We ran HSE06 on the (110) surface of NaGaO2 (I-42d) (5.5 Å film) and found that its ionisation energy is 6.5 eV.

When a (001) film of BiAlO3 (about 10 Å thick (on the ordered crystal's own axes), with Ga for the outermost Bi) is calculated with HISS+SOC, the ionisation energy is 6.3 eV.

We ran r2SCAN+D3(BJ) on a sheet of VSnS4 (Pmn21) (2 layers) (remark: doubtful: the cells may differ in a second way, such as a distortion that only some of them made, so their differences needn't come from the stated change) and found that its ionisation energy is 6.4 eV.

When a 2D slab of ordered In₀.₅Al₀.₅Cl₃ is calculated with r2SCAN, the ionisation energy is 8.4 eV.

We ran HLE16 on the (100) surface of SrCaMgAsSb (Cmc21) (6.7 Å film) and found that its ionisation energy is 4.1 eV.

We ran HSE06 on a 2D slab of CoSb₂F₁₂ (P1̄) (thickness of 2 layers) and found that its ionisation energy is 10.1 eV.

When the (11-20) surface of MgO (P63mc) (8.1 Å film) is calculated with r2SCAN, the ionisation energy is 5.7 eV. In the lab, MgO (Fm-3m) shows an ionisation energy of 6.7 eV (MIES).

When ZnSb₂ (100) (P4₃2₁2) (8.9 Å slab) is calculated with HSE06, the ionisation energy is 5.2 eV.

We ran mBEEF on CdAlSbSe (112̄0) (R3m) (19.5 Å slab) and found that its ionisation energy is 5.5 eV.

When a sheet of Th2S2SeH2 is calculated with r2SCAN, the ionisation energy is 7.5 eV.

When ordered Ge₀.₇₅Si₀.₂₅ (010) (Pmm2) (6.5 Å thick hydrogen-passivated film) is calculated with r2SCAN+D3(BJ), the ionisation energy is 4.6 eV.

When ordered In₀.₅Ga₀.₅P (112̄0) (P3m1) (8.0 Å slab) is calculated with vdW-DF-cx, the ionisation energy is 5.3 eV.

We ran TASK on Ti₂GeO₆ (001) (P4₂/mnm) (8.8 Å slab) and found that its ionisation energy is 6.7 eV.

We ran r2SCAN on NaO₂Cl (100) (C2/c) (14.5 Å slab) and found that its ionisation energy is 5.5 eV.

We ran r2SCAN on ordered PbS₀.₂₅Te₀.₇₅ (100) (C2/m) (7.3 Å slab) and found that its ionisation energy is 5.2 eV.

When CuBiO₂ (010) (C2/m) (9.0 Å slab) is calculated with HISS, the ionisation energy is 5.4 eV.

We ran LDA on ordered Hg₀.₇₅Zn₀.₂₅Se (100) (I4̄2m) (6.0 Å slab) and found that its ionisation energy is 5.7 eV.

We ran LDA on MgAl₂GeN₄ (100) (I4̄2m) (9.0 Å slab) and found that its ionisation energy is 6.2 eV.

We ran HISS on MgCdSSe (010) (Pmc2₁) (7.2 Å slab) and found that its ionisation energy is 7.1 eV.

We ran HSEsol on a 2D slab of ordered HfS₁.₅Se₀.₅ (P3̄m1) (thickness of 2 layers) and found that its ionisation energy is 6.7 eV.

When K₂MgSnTe₄ (100) (I4̄2m) (4.3 Å slab) is calculated with SOGGA, the ionisation energy is 5.4 eV.

We ran HSE06 on Cs₂TlSb (100) (Imm2) (9.2 Å slab) and found that its ionisation energy is 2.1 eV.

When a 2D slab of SbGaSe₂Te (Pm) (thickness of 2 layers) is calculated with rev-vdW-DF2 (remark: doubtful), the ionisation energy is 5.7 eV.

We ran N12 on CuAlSTe (010) (Cc) (15.9 Å slab) and found that its ionisation energy is 5.0 eV.

We ran N12 on Ba₄SbTe₂Cl (100) (I4/mmm) (6.9 Å slab) and found that its ionisation energy is 3.0 eV.

We ran HSE06 on the (001) surface of BiF3 (Cmcm) (10.9 Å film) and found that its ionisation energy is 9.3 eV.

When SrSnS₂ (010) (P2₁/m) (10.4 Å slab) is calculated with PBEsol+D3(BJ), the ionisation energy is 3.5 eV.

When AgCoF₄ (010) (Cmmm) (3.6 Å slab) is calculated with PBEsol+U (remark: not the ground state), the ionisation energy is 7.1 eV.

When Rb₂Cd₂OSe₂ (010) (C2/m) (10.6 Å slab) is calculated with HISS, the ionisation energy is 5.4 eV.

We ran HSEsol on Cu₂ZnSiSSe₃ (010) (Cm) (11.5 Å slab) and found that its ionisation energy is 6.1 eV.

When ordered Cd₀.₂₅Zn₀.₇₅S (112̄0) (R3m) (3.9 Å slab) is calculated with r2SCAN, the ionisation energy is 6.4 eV.

We ran r2SCAN+D3(BJ) on the (11-20) surface of CaAlAsO (P63mc) (3.9 Å film) and found that its ionisation energy is 5.0 eV.